Calculations on hexagonal YAg5 [P6/mmm, No. 191] with DFT (r2SCAN) yield a highest vibration at Γ, without the longitudinal shift of 227 cm⁻¹ and a lowest optical vibration of -27 cm⁻¹. Calculations on KInW2O8 [P-3m1] with DFT (r2SCAN) yield a highest vibration at Γ, without the longitudinal shift of 1018 cm⁻¹, a strongest Raman line between 120 and 400 cm⁻¹ of 338 cm⁻¹, a scattering efficiency of the strongest Raman line between 120 and 400 cm⁻¹ of 82.3 10⁻⁹ per cm and steradian, a scattering efficiency of all the Raman lines between 120 and 400 cm⁻¹, longitudinal ones aside of 128.9 10⁻⁹ per cm and steradian and a share of the strongest Raman line between 120 and 400 cm⁻¹ in the spectrum's area of 25 %. Calculations on hexagonal K3Be2ZnSb3 [P-6m2, No. 187] with DFT (r2SCAN) yield a highest vibration at Γ, without the longitudinal shift of 438 cm⁻¹, a frequency of the strongest infrared line of 438 cm⁻¹, a share of the strongest infrared line in the strength of all of 73 %, a strength of the strongest infrared line of 1616 km/mol per formula unit and a strength per volume of all the infrared lines of 8.44 km/mol per Å³. With DFT (r2SCAN), we obtain for hexagonal KNaBeH4 [P63, No. 173] a highest vibration at Γ, without the longitudinal shift of 1686 cm⁻¹, a frequency of the strongest infrared line of 1638 cm⁻¹, a share of the strongest infrared line in the strength of all of 34 %, a strength of the strongest infrared line of 1951 km/mol per formula unit and a strength per volume of all the infrared lines of 59.22 km/mol per Å³. With r2SCAN+rVV10, we obtain for cotunnite-type stannous chloride a highest vibration at Γ, without the longitudinal shift of 254 cm⁻¹, a strongest Raman line between 120 and 400 cm⁻¹ of 202 cm⁻¹, a scattering efficiency of the strongest Raman line between 120 and 400 cm⁻¹ of 634.9 10⁻⁹ per cm and steradian, a scattering efficiency of all the Raman lines between 120 and 400 cm⁻¹, longitudinal ones aside of 1590.4 10⁻⁹ per cm and steradian and a share of the strongest Raman line between 120 and 400 cm⁻¹ in the spectrum's area of 27 %. With r2SCAN+rVV10, we obtain for monoclinic KSnClF2 [P21/m, No. 11] a highest vibration at Γ, without the longitudinal shift of 502 cm⁻¹, a strongest Raman line between 120 and 400 cm⁻¹ of 150 cm⁻¹, a scattering efficiency of the strongest Raman line between 120 and 400 cm⁻¹ of 127.3 10⁻⁹ per cm and steradian, a scattering efficiency of all the Raman lines between 120 and 400 cm⁻¹, longitudinal ones aside of 192.0 10⁻⁹ per cm and steradian and a share of the strongest Raman line between 120 and 400 cm⁻¹ in the spectrum's area of 5 %. Calculations on monoclinic MgGa2Br8 [C2/m, No. 12] with r2SCAN+rVV10 yield a highest vibration at Γ, without the longitudinal shift of 309 cm⁻¹, a frequency of the strongest Raman line of 205 cm⁻¹, a scattering efficiency of the strongest Raman line above 50 cm⁻¹ of 361.0 10⁻⁹ per cm and steradian, a scattering efficiency of all the Raman lines above 50 cm⁻¹, longitudinal ones aside of 848.1 10⁻⁹ per cm and steradian and a share of the strongest Raman line in the area of all above 50 cm⁻¹, longitudinal ones aside of 43 %. Calculations on orthorhombic ScNbBeSi [Amm2, No. 38] with DFT (r2SCAN) yield a highest vibration at Γ, without the longitudinal shift of 595 cm⁻¹, a lowest optical vibration of 211 cm⁻¹ and a root-mean-square frequency of the vibrations of 334 cm⁻¹. With DFT (r2SCAN), we obtain for rhombohedral NaTlS2O6 [R3m, No. 160] a highest vibration at Γ, without the longitudinal shift of 1233 cm⁻¹, a strongest Raman line between 120 and 400 cm⁻¹ of 269 cm⁻¹, a scattering efficiency of the strongest Raman line between 120 and 400 cm⁻¹ of 107.1 10⁻⁹ per cm and steradian, a scattering efficiency of all the Raman lines between 120 and 400 cm⁻¹, longitudinal ones aside of 157.8 10⁻⁹ per cm and steradian and a share of the strongest Raman line between 120 and 400 cm⁻¹ in the spectrum's area of 20 %. Calculations on orthorhombic Ta2MoH2 [Imm2, No. 44] with DFT (r2SCAN) yield a highest vibration at Γ, without the longitudinal shift of 1499 cm⁻¹, a lowest optical vibration of 119 cm⁻¹ and a frequency of H in step with its own copies of 1303 cm⁻¹. Calculations on rhombohedral AcOF (actinium oxyfluoride) [R-3m, No. 166] with DFT (r2SCAN) yield a highest vibration at Γ, without the longitudinal shift of 430 cm⁻¹, a strongest Raman line between 120 and 400 cm⁻¹ of 357 cm⁻¹, a scattering efficiency of the strongest Raman line between 120 and 400 cm⁻¹ of 97.4 10⁻⁹ per cm and steradian, a scattering efficiency of all the Raman lines between 120 and 400 cm⁻¹, longitudinal ones aside of 169.2 10⁻⁹ per cm and steradian and a share of the strongest Raman line between 120 and 400 cm⁻¹ in the spectrum's area of 49 %. With r2SCAN+rVV10, we obtain for orthorhombic MoO2Cl2 (molybdenum dichloride dioxide) [Fmm2, No. 42] a highest vibration at Γ, without the longitudinal shift of 859 cm⁻¹, a strongest Raman line between 120 and 400 cm⁻¹ of 373 cm⁻¹, a scattering efficiency of the strongest Raman line between 120 and 400 cm⁻¹ of 795.8 10⁻⁹ per cm and steradian, a scattering efficiency of all the Raman lines between 120 and 400 cm⁻¹, longitudinal ones aside of 2895.0 10⁻⁹ per cm and steradian and a share of the strongest Raman line between 120 and 400 cm⁻¹ in the spectrum's area of 16 %. With r2SCAN+rVV10, we obtain for Tl2(C3H6)(B12H12) [P3] a highest vibration at Γ, without the longitudinal shift of 3208 cm⁻¹, a strongest Raman line between 700 and 1400 cm⁻¹ of 756 cm⁻¹, a scattering efficiency of the strongest Raman line between 700 and 1400 cm⁻¹ of 162.4 10⁻⁹ per cm and steradian, a scattering efficiency of all the Raman lines between 700 and 1400 cm⁻¹, longitudinal ones aside of 275.9 10⁻⁹ per cm and steradian and a share of the strongest Raman line between 700 and 1400 cm⁻¹ in the spectrum's area of 19 %. With DFT (r2SCAN), we obtain for orthorhombic Na3VO4 (sodium orthovanadate) [Pmn21, No. 31] a highest vibration at Γ, without the longitudinal shift of 845 cm⁻¹, a strongest Raman line between 700 and 1400 cm⁻¹ of 841 cm⁻¹, a scattering efficiency of the strongest Raman line between 700 and 1400 cm⁻¹ of 65.1 10⁻⁹ per cm and steradian, a scattering efficiency of all the Raman lines between 700 and 1400 cm⁻¹, longitudinal ones aside of 91.6 10⁻⁹ per cm and steradian and a share of the strongest Raman line between 700 and 1400 cm⁻¹ in the spectrum's area of 39 %. With r2SCAN+rVV10, we obtain for tetragonal K3VO4 (potassium orthovanadate) [I-42m, No. 121] a highest vibration at Γ, without the longitudinal shift of 831 cm⁻¹, a scattering efficiency of the strongest Raman line between 120 and 400 cm⁻¹ of 52.5 10⁻⁹ per cm and steradian, a scattering efficiency of all the Raman lines between 120 and 400 cm⁻¹, longitudinal ones aside of 107.1 10⁻⁹ per cm and steradian and a share of the strongest Raman line between 120 and 400 cm⁻¹ in the spectrum's area of 24 %. With DFT (r2SCAN), we obtain for monoclinic SrV2O6 (strontium metavanadate) [C2/m, No. 12] a highest vibration at Γ, without the longitudinal shift of 1002 cm⁻¹. With DFT (r2SCAN), we obtain for rhombohedral Li4ReRhSi2 [R3m, No. 160] a highest vibration at Γ, without the longitudinal shift of 477 cm⁻¹, a lowest optical vibration of 124 cm⁻¹ and a root-mean-square frequency of the vibrations of 328 cm⁻¹. With DFT (r2SCAN), we obtain for MoAl5 [P6322] a highest vibration at Γ, without the longitudinal shift of 420 cm⁻¹, a lowest optical vibration of 153 cm⁻¹ and a root-mean-square frequency of the vibrations of 271 cm⁻¹. With DFT (r2SCAN), we obtain for BaIn2Pb2 [I4/mmm] a highest vibration at Γ, without the longitudinal shift of 159 cm⁻¹, a lowest optical vibration of 32 cm⁻¹ and a frequency of Ba in step with its own copies of 47 cm⁻¹. With DFT (r2SCAN), we obtain for tetragonal YPt2B2C (yttrium platinum borocarbide) [I4/mmm, No. 139] a highest vibration at Γ, without the longitudinal shift of 1362 cm⁻¹, a lowest optical vibration of 59 cm⁻¹ and a frequency of Y in step with its own copies of 112 cm⁻¹. With DFT (r2SCAN), we obtain for Cs3MgBr5 [I4/mcm] a highest vibration at Γ, without the longitudinal shift of 322 cm⁻¹, a frequency of the strongest Raman line of 165 cm⁻¹, a scattering efficiency of the strongest Raman line above 50 cm⁻¹ of 36.2 10⁻⁹ per cm and steradian, a scattering efficiency of all the Raman lines above 50 cm⁻¹, longitudinal ones aside of 78.1 10⁻⁹ per cm and steradian and a share of the strongest Raman line in the spectrum's area of 46 %. Calculations on rhombohedral Li2RuSi3 [R3m, No. 160] with DFT (r2SCAN) yield a highest vibration at Γ, without the longitudinal shift of 532 cm⁻¹, a lowest optical vibration of 164 cm⁻¹ and a root-mean-square frequency of the vibrations of 331 cm⁻¹. Calculations on rhombohedral Tl2Mg(CO3)2 [R-3m, No. 166] with DFT (r2SCAN) yield a highest vibration at Γ, without the longitudinal shift of 1439 cm⁻¹. With DFT (r2SCAN), we obtain for trigonal NiSi4 [P3m1, No. 156] a highest vibration at Γ, without the longitudinal shift of 506 cm⁻¹, a lowest optical vibration of 30 cm⁻¹ and a root-mean-square frequency of the vibrations of 303 cm⁻¹.